DFT results

transition-state theory on ωB97M-V//r²SCAN+rVV10 predicts that the reaction MoO2Br* + H2 → MoHOBr(OH)* on amorphous WO3 with 4.1 OH/nm² (native-oxide model for W) after O-H* + MoO2Br2 → O-MoO2Br* + HBr (1.46 nm² slab cell, gas phase at 10 Pa) (remark: not checked against measurements; one patch of a glass that a learned potential made; the product can fall back, so it assumes a further step that takes 1 s; with estimated vibrations) has a log10 of the site-normalized net reaction rate in s⁻¹ at 150 °C, with competing channels neglected of -14.9, a log10 of the site-normalized net reaction rate in s⁻¹ at 250 °C, with competing channels neglected of -13.0, a log10 of the site-normalized net reaction rate in s⁻¹ at 350 °C, with competing channels neglected of -12.8 and a log10 of the site-normalized net reaction rate in s⁻¹ at 450 °C, with competing channels neglected of -12.6. transition-state theory on rev-vdW-DF2//r²SCAN+rVV10 gives tricarbonyl(trimethylenemethane)ruthenium adsorbed on a full inhibitor layer of butanoic acid (bound by nPrCOOH → C4H7O2* + ½ H2; 6.3 per nm²), less one molecule per cell, on clean (0001) facet of Ru (1.57 nm² slab cell, gas phase at 10 Pa) (remark: not checked against measurements; with estimated vibrations) a log10 of the fractional coverage of physisorbed or chemisorbed intact molecules in equilibrium with the gas at 250 °C, not counting reactions of -11.7. optB88-vdW//r²SCAN+rVV10 predicts that HfCl4 adsorbed on a full inhibitor layer of pinacolborane (bound by HBpin → BC6H12O2* + ½ H2; 2.7 per nm²) on clean (110) facet of W (1.48 nm² supercell) (remark: not checked against measurements; it binds more strongly between the inhibitors) has an energy change on adsorption of the intact molecule (negative if bound) of -0.58 eV. transition-state theory on r²SCAN+rVV10 predicts that the reaction RuEt(CO)2* + H2 → RuH(CO)2* + C2H6 on Cu2O(100) with 5.6 bridging OH per nm² (a model of copper's native oxide), carrying the product of O-H* + RuCpEt(CO)2 → O-RuEt(CO)2* + CpH (1.43 nm² slab cell, gas phase at 10 Pa) (remark: not checked against measurements; a higher saddle may lie on the way; the path was followed in a higher electronic state; the precursor's own reaction is doubtful) has an Arrhenius activation energy of the reaction from the adsorbed state at 250 °C of 1.07 eV, a log10(ν / s⁻¹) of the reaction out of the adsorbed state at 250 °C of 10.4, a log10 of the forward rate constant from the adsorbed state (s⁻¹) at 250 °C of 0.0 and a log10 of the reaction probability at 250 °C of -12.7. optB88-vdW//r²SCAN+rVV10 predicts that the reaction [C6H6N]* + GaCl3 → Cl* + [C6H6N]GaCl2 at a full inhibitor layer of aniline (bound by aniline → C6H6N* + ½ H2; 4.5 per nm²) on clean (100) surface of TiN (1.78 nm² supercell) (remark: not checked against measurements) has a ΔE_rxn (separated reactants → adsorbed products) of 0.19 eV and an energy of the separated products relative to the separated reactants of 0.74 eV. transition-state theory on optB88-vdW//r²SCAN+rVV10 predicts that the reaction CoCp(CO)2 → Co(CO)2* + C5H5* (CoCp(CO)2 = dicarbonyl(cyclopentadienyl)cobalt) at a full inhibitor layer of butanethiol (bound by BuSH → C4H9S* + ½ H2; 6.1 per nm²) on bare Co(0001) (1.47 nm² cell, gas at 10 Pa) (remark: not checked against measurements; from a constrained structure, not a true saddle; the final products' energy is unknown; the inhibitors move aside, over an unknown barrier; the top may be a constrained point on the way into the layer; with estimated vibrations) has a log10 of the site-normalized net reaction rate in s⁻¹ at 150 °C, with competing channels neglected of -46.0, a log10 of the site-normalized net reaction rate in s⁻¹ at 250 °C, with competing channels neglected of -37.4 and a log10 of the site-normalized net reaction rate in s⁻¹ at 350 °C, with competing channels neglected of -31.6. rev-vdW-DF2//r²SCAN+rVV10 gives the reaction O-H* + HfCp2Me2 → O-Hf(C5H5)Me2* + CpH (HfCp2Me2 = bis(cyclopentadienyl)dimethylhafnium) on wurtzite CoO(0001) with 5.7 bridging OH per nm² (a model of cobalt's native oxide) (1.40 nm² cell) (remark: r2SCAN+rVV10 missed its lab check on barriers; a lower path may exist; this method nearly closes the oxide's gap) a barrier height measured from the adsorbed state of 1.11 eV and an energy of the transition state with respect to the separated reactants of 0.47 eV. r²SCAN+rVV10 gives (cyclopentadienyl)tris(dimethylamido)hafnium adsorbed on bare NiSi(010), in the setting Pnma, whose b is the shortest axis (1.13 nm² cell) (remark: the slab has a lower form) a shortest distance from the molecule's N to the surface's Si of 1.93 Å, a shortest distance from the molecule's N to the surface's Ni of 2.08 Å, a maximum adsorption-induced Hf–N bond stretching in the molecule of 10 % and a q_Bader of the adsorbed molecule of -0.16 e. r²SCAN+rVV10 predicts that the reaction [C6H12BO2]* + MoO2Cl2 → Cl* + [C6H12BO2]MoO2Cl* at a full inhibitor layer of pinacolborane (bound by HBpin → BC6H12O2* + ½ H2; 2.6 per nm²) on clean (110) facet of Mo (1.54 nm² supercell) (remark: not checked against measurements; the top may be a constrained point on the way into the layer) has an energy of the transition state with respect to the separated reactants of -0.01 eV. optB88-vdW//r²SCAN+rVV10 gives the reaction [C9H21NO3Si]H* + HfCl4 → [C9H21NO3Si]HfCl3* + HCl at a full inhibitor layer of (3-aminopropyl)triethoxysilane (bound by APTES → SiC9H22NO3* + H*; 1.7 per nm²), less one molecule per cell, on amorphous Si3N4, surface groups: 4.3 NH2/nm² + 4.3 NH/nm² (1.16 nm² supercell) (remark: not checked against measurements; its edge-sharing tetrahedra may be unusually reactive; one patch of a glass that a learned potential made; the slab has a lower form) an energy of the separated products relative to the separated reactants of -0.24 eV. transition-state theory on r²SCAN+rVV10 gives the reaction [C2H5O]* + Hf(MeCp)2Me(OMe) → Me* + [C2H5O]Hf(MeCp)2(OMe) (Hf(MeCp)2Me(OMe) = methoxo(methyl)bis(methylcyclopentadienyl)hafnium) at a full inhibitor layer of ethanol (bound by EtOH + OH* → C2H5O* + H2O; 5.9 per nm²), less one molecule per cell, on a-HfO2 (6.7 OH/nm²) (1.19 nm² slab cell, gas phase at 10 Pa) (remark: not checked against measurements; from a constrained structure, not a true saddle; one patch of a glass that a learned potential made; with estimated vibrations) a log10 of the site-normalized net reaction rate in s⁻¹ at 150 °C, with competing channels neglected of -26.9, a log10 of the site-normalized net reaction rate in s⁻¹ at 250 °C, with competing channels neglected of -22.5 and a log10 of the site-normalized net reaction rate in s⁻¹ at 350 °C, with competing channels neglected of -19.6. transition-state theory on HSE06-D3(BJ)//r²SCAN+rVV10 predicts that the reaction Si-H* + MoF6 → Si-F* + MoHF5 on Si0.5Ge0.5(100)(2×1) at 1 ML H coverage (one H on each dimer atom) (1.22 nm² slab cell, gas phase at 10 Pa) (remark: r2SCAN+rVV10 missed its lab check on sticking probabilities; one random arrangement of the alloy; the path was followed in a higher electronic state) has a log10(k_−1/s⁻¹) for the reverse step at 250 °C of 6.0 and a log10 of the reaction probability at 250 °C of -7.9. rev-vdW-DF2//r²SCAN+rVV10 gives the reaction RuCp2 → C10H9Ru* + H* (by C-H scission; RuCp2 = bis(cyclopentadienyl)ruthenium) on clean tungsten-terminated WC(0001) (0.88 nm² supercell) (remark: r2SCAN+rVV10 missed its lab check on barriers; the saddle may be that of another motion) an energy of the transition state with respect to the separated reactants of -1.70 eV. HSE06-D3(BJ)//r²SCAN+rVV10 gives the reaction O-H* + Hf(NMe2)4 → O-Hf(NMe2)3* + HNMe2 (Hf(NMe2)4 = tetrakis(dimethylamido)hafnium) at a full inhibitor layer of (dimethylamino)dimethyl(octyl)silane (bound by SiMe2(nOct)(NMe2) + H* → SiC10H23* + C2H7N; 2.8 per nm²) on amorphous SiO2 with 4.1 OH per nm² (1.45 nm² cell) (remark: not checked against measurements; one patch of a glass that a learned potential made; the slab has a lower form) a ΔE_rxn (separated reactants → adsorbed products) of 1.98 eV. transition-state theory on optB88-vdW//r²SCAN+rVV10 predicts that the reaction C7H5O2* → C7H5O* + O* at a full inhibitor layer of benzoic acid (bound by PhCOOH → C7H5O2* + ½ H2; 5.4 per nm²) on clean (111) facet of Cu (1.48 nm² supercell) (remark: r2SCAN+rVV10 missed its lab check on layers' densities and losses; other bonds change too; the products may lie far above their lowest places; with estimated vibrations) has a log10(k_−1/s⁻¹) for the reverse step at 250 °C of 10.5. rev-vdW-DF2//r²SCAN+rVV10 predicts that the reaction Ru(EtCp)2 → C14H17Ru* + H* (by C-H scission; Ru(EtCp)2 = bis(ethylcyclopentadienyl)ruthenium) at a full inhibitor layer of (dimethylamino)trimethylsilane (bound by SiMe3(NMe2) → SiC5H14N* + ½ H2; 2.0 per nm²), less one molecule per cell, on bare Rh(111) (0.99 nm² cell) (remark: not checked against measurements; crowded by its periodic images; its electronic state is in doubt; r2SCAN+rVV10's magnetism here may be an artefact) has a barrier height measured from the adsorbed state of 0.67 eV. r²SCAN+rVV10 predicts that H2 adsorbed on amorphous Al2O3 with 7.2 OH per nm², carrying the product of O-H* + Mo(PhEt)2 → O-Mo(PhEt)(PhEt·H)* (2.22 nm² cell) (remark: one patch of a glass that a learned potential made; the slab has a lower form) has a shortest distance from the molecule's H to the surface's O of 2.83 Å and a q_Bader of the adsorbed molecule of 0.00 e. transition-state theory on HSE06-D3(BJ)//r²SCAN+rVV10 predicts that MoO2Cl2 adsorbed on a full inhibitor layer of bis(dimethylamino)dimethylsilane (bound by SiMe2(NMe2)2 + H* → SiC4H12N* + C2H7N; 2.0 per nm²) on amorphous MoO3 with 4.1 × 10¹⁴ OH/cm² (model of Mo native oxide) (1.46 nm² supercell) (remark: not checked against measurements; one patch of a glass that a learned potential made; with estimated vibrations) has a kB T² d ln k_des/dT for molecular desorption at 400 °C of 0.73 eV, a log10(k_des/s⁻¹) for molecular desorption at 250 °C of 11.1 and a log10(k_des/s⁻¹) for molecular desorption at 400 °C of 12.7. transition-state theory on optB88-vdW//r²SCAN+rVV10 (no better than guessing on published processes) gives the initial uptake of bis(cyclopentadienyl)ruthenium with no inhibitor on bare Ru(0001) versus hydroxylated rutile SnO2(110), with 4.7 terminal OH and 4.7 bridging OH per nm² (at 10 Pa precursor) (remark: r2SCAN+rVV10 missed its lab check on sticking probabilities; first steps on ideal surfaces, not a film's selectivity; this approach missed its lab check on selectivity; uptake on Ru(0001) may be too high) a lg of the substrate-to-substrate uptake rate ratio, Ru(0001) divided by SnO2, T = 150 °C of 18.0, a lg of the substrate-to-substrate uptake rate ratio, Ru(0001) divided by SnO2, T = 250 °C of 14.4 and a lg of the substrate-to-substrate uptake rate ratio, Ru(0001) divided by SnO2, T = 350 °C of 12.0. transition-state theory on rev-vdW-DF2//r²SCAN+rVV10 gives the reaction Si-H* + MoO2Cl2 → Si-Cl* + MoHO2Cl on 2×1-reconstructed Si(100) with both atoms of each dimer terminated by one H apiece (1.18 nm² slab cell, gas phase at 10 Pa) (remark: this method missed its lab check on sticking probabilities; a lower, reacted state exists) an Arrhenius activation energy of the reaction from the adsorbed state at 250 °C of 0.91 eV, a log10 of the forward rate constant from the adsorbed state (s⁻¹) at 250 °C of 3.3, a log10(k_−1/s⁻¹) for the reverse step at 250 °C of 7.8 and a log10 of the reaction probability at 250 °C of -10.6. transition-state theory on HSE06-D3(BJ)//r²SCAN+rVV10 predicts that the reaction [C4H10O3P]* + Ru(tmm)(CO)3 → [C4H10O3P]Ru(tmm)(CO)2* + CO (Ru(tmm)(CO)3 = tricarbonyl(trimethylenemethane)ruthenium) at a full inhibitor layer of butylphosphonic acid (bound by BuPO3H2 + OH* → PC4H10O3* + H2O; 4.7 per nm²) on a-Ta2O5 (4.7 OH/nm²) (1.27 nm² slab cell, gas phase at 10 Pa) (remark: not checked against measurements; a higher saddle may lie on the way; from a constrained structure, not a true saddle; one patch of a glass that a learned potential made; the slab has a lower form; with estimated vibrations) has an Arrhenius activation energy of the reaction from the adsorbed state at 250 °C of 2.91 eV, a log10 of the forward rate constant from the adsorbed state (s⁻¹) at 250 °C of -15.2, a log10(k_−1/s⁻¹) for the reverse step at 250 °C of 9.5 and a log10 of the reaction probability at 250 °C of -29.0. transition-state theory on optB88-vdW//r²SCAN+rVV10 gives the reaction HfCp2Cl2 → C10H9Cl2Hf* + H* (by C-H scission, with the H going to the surface's N; HfCp2Cl2 = dichlorobis(cyclopentadienyl)hafnium) on bare cubic-phase TaN(100) with a distortion (1.54 nm² slab cell, gas phase at 10 Pa) (remark: r2SCAN+rVV10 missed its lab check on sticking probabilities; a structure isn't fully relaxed; its electronic state is in doubt; the ideal slab's distortion is peculiar to this cell; with estimated vibrations) a log10 of the forward rate constant from the adsorbed state (s⁻¹) at 250 °C of 5.5. transition-state theory on optB88-vdW//r²SCAN+rVV10 gives the reaction Hf(NMe2)4 → C8H23HfN4* + H* (by C-H scission, on the surface's metal atoms; Hf(NMe2)4 = tetrakis(dimethylamido)hafnium) on clean β-Mo2N-type tetragonal W2N(001) (1.46 nm² slab cell, gas phase at 10 Pa) (remark: r2SCAN+rVV10 missed its lab check on sticking probabilities; its electronic state is in doubt; the slab has a lower form) an Arrhenius activation energy of the reaction from the adsorbed state at 250 °C of 0.37 eV, a log10 of the forward rate constant from the adsorbed state (s⁻¹) at 250 °C of 9.6, a log10(k_−1/s⁻¹) for the reverse step at 250 °C of 1.3 and a log10 of the reaction probability at 250 °C of 0.0. transition-state theory on rev-vdW-DF2//r²SCAN+rVV10 gives tricarbonyl(trimethylenemethane)ruthenium adsorbed on a full inhibitor layer of bis(dimethylamino)dimethylsilane (bound by SiMe2(NMe2)2 → SiC4H12N* + C2H6N*; 1.3 per nm²), less one molecule per cell, on clean (001) surface of C54-type TiSi2 (1.57 nm² supercell) (remark: not checked against measurements; the adsorbed molecule has taken so much charge that it has all but reacted; the slab has a lower form; with estimated vibrations) a kB T² d ln k_des/dT for molecular desorption at 250 °C of 2.81 eV, a log10(k_des/s⁻¹) for molecular desorption at 150 °C of -14.2, a log10(k_des/s⁻¹) for molecular desorption at 250 °C of -7.8 and a log10(k_des/s⁻¹) for molecular desorption at 350 °C of -3.5.